Cu$_2$Co$_2$TiSnSe$_8$ [C2/m, monoclinic] by LDA (remark: doubtful: it includes the strain energy of another functional's geometry) -> ΔE$_{mix}$ vs. Imma CuCoSnSe$_4$ and Imma CuCoTiSe$_4$ 10.98 meV atom⁻¹